A (001)-oriented surface of rock-salt ZrC (7.0 Å film) was studied in DFT (PBEsol), where its density of electronic states g(E) within roughly 0.2 eV on either side of the Fermi level equals 0.194 states/eV per atom.
A (11-20)-oriented surface of SrMn2As2 (P-3m1, no. 164) (7.9 Å film) was studied in DFT (PBE) (remark: not the ground state), where its density of electronic states g(E) within roughly 0.2 eV on either side of the Fermi level equals 0.702 states/eV per atom, its spin polarization ratio near the Fermi energy equals 5.62 % and its maximum local spin moment equals 3.454 μB.
A sheet of AuSbS2 (P4mm) (1 layer) was studied in DFT (LDA), where its density of electronic states g(E) within roughly 0.2 eV on either side of the Fermi level equals 0.220 states/eV per atom.
Within DFT (PBEsol), a (110)-oriented surface of ZrTiSi4 (F222, no. 22) (4.3 Å film) is found to have a density of electronic states g(E) within roughly 0.2 eV on either side of the Fermi level of 0.449 states/eV per atom.
Within DFT (LDA), HfTiC (R3m, no. 160) is found to have a density of electronic states g(E) within roughly 0.2 eV on either side of the Fermi level of 0.573 states/eV per atom and an average Fermi velocity of 3.249 10⁵ m/s.
A (001)-oriented surface of B20 RhSn (10.3 Å film) was studied in DFT (PBEsol), where its density of electronic states g(E) within roughly 0.2 eV on either side of the Fermi level equals 0.538 states/eV per atom.
Within DFT (PBE), a (001)-oriented surface of IrPd2NiGe2 (P-4m2, no. 115) (6.4 Å film) is found to have a density of electronic states g(E) within roughly 0.2 eV on either side of the Fermi level of 0.698 states/eV per atom.
A film with its surfaces parallel to the (110) planes of W (about 11 Å thick) was studied in optB86b-vdW, where its density of electronic states g(E) within roughly 0.2 eV on either side of the Fermi level equals 0.696 states/eV per atom.
Within DFT (PBE), rutile WO2 (P42/mnm) is found to have a density of electronic states g(E) within roughly 0.2 eV on either side of the Fermi level of 0.262 states/eV per atom.
Within DFT (LDA), the (001) surface of TaGaAs (C2) (4.5 Å film) is found to have a density of electronic states g(E) within roughly 0.2 eV on either side of the Fermi level of 0.486 states/eV per atom.
Within DFT (PBEsol), a (100)-oriented surface of Mn2AlB2 MAB phase (Cmmm, no. 65) (8.6 Å film) is found to have a density of electronic states g(E) within roughly 0.2 eV on either side of the Fermi level of 0.645 states/eV per atom, a spin polarization ratio near the Fermi energy of 11.82 % and a maximum local spin moment of 2.445 μB.
Within PBEsol+D3(BJ), Na6ZnGe2 (C2/m, no. 12) is found to have a density of electronic states g(E) within roughly 0.2 eV on either side of the Fermi level of 0.094 states/eV per atom.